Simulation summary

| crystal | space group | functional | result |
|---|---|---|---|
| PdTe2Se2 | C2/m, monoclinic | r2SCAN+rVV10 | width of the hyperbolic region 0.00 eV; ⟨ε_2^inter⟩ (800–2500 nm) 26 |
| Pt4Si | I4/m, tetragonal | r2SCAN | reflectance at 450 nm 48 %; reflectance at 550 nm 57 %; reflectance at 633 nm 62 %; reflectance at 650 nm 63 % |
| Pt9MnTa2 | P4/mmm, tetragonal | r2SCAN | N(E_F) 0.085 per eV per atom |
| CrCuNa2F7 | Pnma, orthorhombic | r2SCAN+U | unsigned quadrupole coupling constant (QCC) of Cr 5.07 MHz; highest zero-field quadrupole resonance frequency of the Cr nuclei 2.60 MHz |
| Al2PtPdSc2Li2 | P-4m2, tetragonal | r2SCAN | CIE L* 74; a* coordinate in CIELAB color space 7; CIELAB b* -3; C* 8 |
| Bi2Zr8S | C2/m, monoclinic | r2SCAN | principal component of the electric field gradient at the bismuth site -11.3 ×10²¹ V/m²; EFG asymmetry parameter η at the Bi site 0.09; unsigned quadrupole coupling constant (QCC) of Bi 115 MHz; highest zero-field quadrupole resonance frequency of the Bi nuclei 19.2 MHz; principal component of the electric field gradient at the sulfur site -1.86 ×10²¹ V/m²; EFG asymmetry parameter η at the S site 0.08 |
| Rh2FeTi3 | Cmmm, orthorhombic | r2SCAN | Bader volume averaged over Ti sites 9.7 Å³; Bader volume averaged over Fe sites 16.2 Å³; Bader volume averaged over Rh sites 20.2 Å³ |
| ZnFe | Pmma, orthorhombic | r2SCAN | enthalpy of formation 0.00 eV per atom |
| scheelite-type TcKO4 | - | HSE06 | computed band gap E_g 4.77 eV |
| In3Pt4La2 | Cmce, orthorhombic | r2SCAN | ρλ product along the least favorable axis 25.8 ×10⁻¹⁶ Ω m² |
| Pd8PtGe2 | C2/m | r2SCAN | unscreened Drude ħω_p 4.15 eV; smallest principal Drude plasma energy ħω_p 3.55 eV; plasmonic figure of merit −ε′/ε″ at 633 nm 0.47; fraction of incident sunlight absorbed by an opaque specimen 34 %; T_lum (film thickness 10 nm) 26 %; width of the hyperbolic region 0.00 eV |
| K2BaCeBr8 | Pmmm | r2SCAN+rVV10 | E(VB) − E(VB−1) 0.11 eV |